Calculated properties

| formula | space group | theory | transverse speed of sound in a polycrystal [km/s] | elastic Debye temperature [K] |
|---|---|---|---|---|
| Pb3SrF8 | Pm-3m, no. 221 | DFT (PBEsol) | 1.922 | 251.2 |
| Li4I3Br | Pm-3m | DFT (PBEsol) | 1.932 | 219.7 |